DFT results

- hexagonal ZrRuGa (space group P-62m): DFT-r2SCAN wavelength at the reflectance minimum 650 nm, dip reflectance 44 %
- monoclinic AgBiSn2Te4 (space group P2/m): r²SCAN+rVV10 wavelength at the reflectance minimum 540 nm, dip reflectance 60 %
- rhombohedral Hf2SnB (space group R-3m): DFT-r2SCAN wavelength at the reflectance minimum 530 nm, dip reflectance 51 %
- monoclinic Sr2AgGe2 (space group C2/m): DFT-r2SCAN wavelength at the reflectance minimum 610 nm, dip reflectance 38 %
- ScZrN2 (space group P4/mmm): DFT-r2SCAN wavelength at the reflectance minimum 490 nm, dip reflectance 1 %
- cubic NbFeIrAl (space group F-43m): DFT-r2SCAN wavelength at the reflectance minimum 740 nm, dip reflectance 48 %
- trigonal CaLaN (space group P3m1): r²SCAN+rVV10 wavelength at the reflectance minimum 440 nm, dip reflectance 16 %
- Ba4CuSb3O12 (space group Im-3m): DFT-r2SCAN wavelength at the reflectance minimum 630 nm, dip reflectance 10 %
- rhombohedral Sr2Pd3Cu (space group R-3m): DFT-r2SCAN wavelength at the reflectance minimum 720 nm, dip reflectance 48 %
- tetragonal V7Si (space group I4/mmm): DFT-r2SCAN wavelength at the reflectance minimum 570 nm, dip reflectance 48 %
- trigonal BaAg3Sb2 (space group P-3m1): r²SCAN+rVV10 wavelength at the reflectance minimum 700 nm, dip reflectance 29 %
- rhombohedral RaRh4O8 (space group R-3m): DFT-r2SCAN wavelength at the reflectance minimum 720 nm, dip reflectance 13 %
- ZrGa3 (space group Pm-3m): DFT-r2SCAN wavelength at the reflectance minimum 530 nm, dip reflectance 54 %
- tetragonal BaPd2Sb2 (space group P4/nmm): DFT-r2SCAN wavelength at the reflectance minimum 480 nm, dip reflectance 22 %
- rhombohedral TiMo6 (space group R-3m): DFT-r2SCAN wavelength at the reflectance minimum 410 nm, dip reflectance 55 %
- tetragonal Rh2MnSi (space group P4/mmm): DFT-r2SCAN wavelength at the reflectance minimum 460 nm, dip reflectance 40 %